First-principles data

MgZnSn2O6 in Pm (+1.5% uniaxial strain along [010], other dimensions held) was studied in HSE06@PBE, where its theoretical smallest direct gap equals 2.057 eV.